DFT results

With rev-vdW-DF2, we obtain for the reaction Co(tmeda)Cl2* → Co(tmeda)Cl* + Cl* on Co/Si-terminated CoSi(100) precovered with 16.6 Si per nm² (1.56 nm² cell, tmeda: tetramethylethylenediamine) (remark: the surface itself rearranges; the layer rearranges into a lower form than its reference) a Co-Cl separation at the saddle point for the dissociating bond of 2.53 Å, a magnitude of the TS imaginary frequency with the slab atoms held fixed of 108 cm⁻¹, a net atomic Bader charges summed over the adsorbate in the transition state of -0.71 e and a ZPE correction to the forward barrier of -0.02 eV.